First-principles data

1. trigonal Si3CGe2(11-20) surface (P3m1), slab thickness = 7.3 Å: PBEsol workfunction 4.70 eV